Task: estimate the HSE06 + spin-orbit coupling result for n-type carriers in monoclinic SnBaO2 in P21/c, monoclinic.
Answer: maximum PF/τ at 300 K 4.2 ×10¹⁰ W/(m K² s), maximum PF/τ at 600 K 14 ×10¹⁰ W/(m K² s) and maximum PF/τ at 900 K 25 ×10¹⁰ W/(m K² s)